* aluminum-doped 4H-SiC with a doping concentration of 10^20.4 cm⁻³, annealed at 1200 °C after growth at 2200 °C, an anion share of 0.5 and a hydrogen pressure of 10^−1 bar: VASP (PBEsol with hybrid band edges) (remark: hydrogen from H2 or its compound with the anion, whichever gives it the lower chemical potential; in holes, at the solubility limit) doping limit in cm⁻³ (log10) 17.60
* 4H polytype of SiC containing 10^20.5 Al atoms/cm³ and 10^17.2 Sn atoms/cm³ as dopants after growth at 2200 °C in a 10^−1 bar hydrogen ambient with anion share 1: VASP (PBEsol with hybrid band edges) (remark: hydrogen from H2 or its compound with the anion, whichever gives it the lower chemical potential; in holes, at the solubility limit) doping limit in cm⁻³ (log10) 18.02
* GaP doped to 10^18.9 cm⁻³ with magnesium, grown at 1000 °C in 10^−2 bar of hydrogen with the anion chemical potential a fraction 0.2 of the way from the anion-poor to the anion-rich limit, and subsequently annealed at 500 °C: VASP (PBEsol) (remark: in holes, at the solubility limit) doping limit in cm⁻³ (log10) 19.09
* MoS2 containing 10^19.8 Nb atoms/cm³, grown at 1100 °C and anion richness 0.76 (0 = anion-poor, 1 = anion-rich): HSE06 defect energies with mass action (remark: in holes, at the solubility limit) doping limit in cm⁻³ (log10) 20.62
* solid solution of 40 mol% GaP in GaAs, Be-doped at a level of 10^18.7 cm⁻³, after growth at 600 °C with anion share 0.7: VASP (PBEsol) (remark: in holes, at the solubility limit) doping limit in cm⁻³ (log10) 20.24
* Si_(1−x)Ge_x (x = 30%) doped with 10^15.4 cm⁻³ Zn and grown at 700 °C: our DFT code (r2SCAN) (remark: in holes, at the solubility limit) doping limit in cm⁻³ (log10) 15.78
* ZnTe containing 10^16.9 Li atoms/cm³, grown at 650 °C and anion richness 1 (0 = anion-poor, 1 = anion-rich): VASP (PBEsol) (remark: in holes, at the solubility limit) doping limit in cm⁻³ (log10) 20.10
* 4H-SiC, doped with 10^18.9 cm⁻³ Al, grown at 1800 °C with anion share 0.8: HSE06 defect energies in mass action (remark: in holes, at the solubility limit) doping limit in cm⁻³ (log10) 18.61
* Ge:Ga (N_Ga = 10^20.25 cm⁻³, T_growth = 600 °C): VASP (PBEsol with hybrid band edges) (remark: in holes, at the solubility limit) doping limit in cm⁻³ (log10) 20.39
* MoTe2, doped with 10^18 cm⁻³ As, grown at 650 °C with anion share 0.3: VASP (PBEsol) (remark: in holes, at the solubility limit) doping limit in cm⁻³ (log10) 18.16
* BP containing 10^19.7 Be atoms/cm³, grown at 1100 °C and anion richness 0.2 (0 = anion-poor, 1 = anion-rich): VASP (PBEsol) (remark: in holes, at the solubility limit) doping limit in cm⁻³ (log10) 19.73
* GaSe, doped with 10^16.65 cm⁻³ Zn, grown at 600 °C with anion share 0.8: VASP (PBEsol with hybrid band edges) (remark: in holes, at the solubility limit) doping limit in cm⁻³ (log10) 15.26
* Ge:B (N_B = 10^20.12 cm⁻³, T_growth = 600 °C): our DFT code (r2SCAN) (remark: in holes, at the solubility limit) doping limit in cm⁻³ (log10) 18.20
* solid solution of 10 mol% MgTe in CdTe, As-doped at a level of 10^17.4 cm⁻³, after growth at 420 °C with anion share 0.2: our DFT code (r2SCAN) (remark: in holes, at the solubility limit) doping limit in cm⁻³ (log10) 18.06
* GaSb doped to 10^20.52 cm⁻³ with zinc, grown at 700 °C in 10^−3 bar of hydrogen with the anion chemical potential a fraction 0.6 of the way from the anion-poor to the anion-rich limit, and subsequently annealed at 350 °C: VASP (PBEsol with hybrid band edges) (remark: in holes, at the solubility limit) doping limit in cm⁻³ (log10) 20.36
* solid solution of 5 mol% MoS2 in WS2, Nb-doped at a level of 10^20.6 cm⁻³, after growth at 900 °C with anion share 1: VASP (PBEsol with hybrid band edges) (remark: in holes, at the solubility limit) doping limit in cm⁻³ (log10) 19.74
* SnS doped to 10^19.95 cm⁻³ with sodium, grown at 700 °C in 10^−4 bar of hydrogen with the anion chemical potential a fraction 1 of the way from the anion-poor to the anion-rich limit, and subsequently annealed at 350 °C: HSE (33% exact exchange) defect energies in mass action (remark: hydrogen from H2 or its compound with the anion, whichever gives it the lower chemical potential; in holes, at the solubility limit) doping limit in cm⁻³ (log10) 20.23
* SnSe containing 10^18.85 Na atoms/cm³, grown at 300 °C and anion richness 1 (0 = anion-poor, 1 = anion-rich): HSE (33% exact exchange) defect energies in mass action (remark: in holes, at the solubility limit) doping limit in cm⁻³ (log10) 18.76
* ZnTe containing 10^17.4 As atoms/cm³, grown at 720 °C and anion richness 0.2 (0 = anion-poor, 1 = anion-rich): VASP (PBEsol with hybrid band edges) (remark: in holes, at the solubility limit) doping limit in cm⁻³ (log10) 18.94
* MoS2 with 30% WS2, doped with 10^20.7 cm⁻³ Nb, grown at 1100 °C with anion share 0.88 and 10^−4 bar of hydrogen, annealed at 675 °C: VASP (PBEsol with hybrid band edges) (remark: hydrogen from H2 or its compound with the anion, whichever gives it the lower chemical potential; in holes, at the solubility limit) doping limit in cm⁻³ (log10) 20.55
* WS2 with 20% MoS2, doped with 10^16.8 cm⁻³ Ta, grown at 1100 °C with anion share 0.6 and 10^−4 bar of hydrogen, annealed at 675 °C: VASP (PBEsol with hybrid band edges) (remark: hydrogen from H2 or its compound with the anion, whichever gives it the lower chemical potential; in holes, at the solubility limit) doping limit in cm⁻³ (log10) 20.58
* beryllium-doped c-BN grown at 1300 °C (anion share 0.9) with a doping level of 10^17.9 cm⁻³: our DFT code (r2SCAN) (remark: in holes, at the solubility limit) doping limit in cm⁻³ (log10) 18.20
* GaAs containing 10^18.45 Be atoms/cm³, grown at 660 °C and anion richness 0.52 (0 = anion-poor, 1 = anion-rich): VASP (PBEsol with hybrid band edges) (remark: in holes, at the solubility limit) doping limit in cm⁻³ (log10) 19.71
* GaP with 38% GaAs, doped with 10^17.6 cm⁻³ Be, grown at 720 °C with anion share 1 and 10^−1 bar of hydrogen, annealed at 550 °C: VASP (PBEsol) (remark: in holes, at the solubility limit) doping limit in cm⁻³ (log10) 19.66